| Formula | Space group | System | Method | Remark | Volume per atom [A^3/atom] |
|---|---|---|---|---|---|
| monoclinic Hf2TaSe6 | No. 12 | - | rev-vdW-DF2 | - | 24.3 |
| monoclinic ordered MgGe0.5Sn1.5O3 | No. 8 | - | MACE-MPA-0 (machine-learned potential) | doubtful: it relaxed to a cell whose proportions differ from the given one's by over 8% | 17.8 |
| hexagonal Sc3P2Bi | No. 194 | uniaxial strain ε = -4.5% along [0001] | r2SCAN | - | 21.0 |
| TiTaFeIr | F-43m | - | PBEsol | - | 14.5 |
| BaBi4O6Br2 | I4/mmm | - | HSE06+D3(BJ) | - | 18.6 |
| Ta6W5Mo | Immm | - | EAM (force field) | - | 16.8 |
| trigonal CdCo7O8 | No. 156 | - | MACE-MPA-0 (machine-learned potential) | not the ground state | 12.9 |
| orthorhombic Zr2ZnO | No. 63 | - | r2SCAN | - | 15.4 |